According to DFT-r2SCAN, a Ga atom (bonded to 4 O; 3.44 Å from the defect) at an O vacancy holding one H (charge -1; as H on metal; the missing O was bonded to 1 In, 2 Ga and 1 Zn; nearest metals Ga at 1.6 Å, In at 1.8 Å, Ga at 2.1 Å, Zn at 2.6 Å and Zn at 3.6 Å) in a-InGaZnO (In:Ga:Zn = 1:2:1) (remark: such values missed their lab check; a learned potential made the glass; metals trap two of the electrons, and in HSE06 such forms are almost never as stable as charge +1) has a ⁷¹Ga quadrupole coupling constant (C_Q) of -24.1 MHz and a η<sub>Q</sub> of 0.75. At the HSE06 on r²SCAN geometries level, a Ga atom (bonded to 4 O at 1.78 to 1.89 Å) in low-density amorphous structure of InGaZnO<sub>4</sub> at 4.75 grams per cubic centimetre (defect-free quenched configuration #6) (remark: such values missed their lab check; a learned potential made the glass) shows a ⁷¹Ga quadrupole coupling constant (C_Q) of -19.5 MHz. At the LAK on r²SCAN geometries level, a Ga atom (bonded to 4 O; 3.94 Å from the defect) at interstitial H (charge -1; as H on metal; nearest metals Ga at 1.8 Å, In at 2.0 Å, Zn at 2.5 Å, In at 3.1 Å and Ga at 3.2 Å) in a-InGaZnO (In:Ga:Zn = 2:1:1) (remark: such values missed their lab check; a learned potential made the glass; usually not the lowest form at this charge) shows a ⁷¹Ga quadrupole coupling constant (C_Q) of -15.6 MHz. At the LAK on r²SCAN geometries level, a Ga atom (bonded to 5 O; to 4 O without the defect; 2.90 Å from the defect) at an O vacancy (charge +2; the missing O was bonded to 3 Ga; nearest metals Ga at 1.9 Å, Ga at 2.0 Å, Ga at 2.1 Å, Ga at 2.7 Å and Ga at 2.9 Å) in amorphous form of Ga<sub>2</sub>O<sub>3</sub> (remark: such values missed their lab check; a learned potential made the glass) shows a ⁷¹Ga quadrupole coupling constant (C_Q) of -14.1 MHz.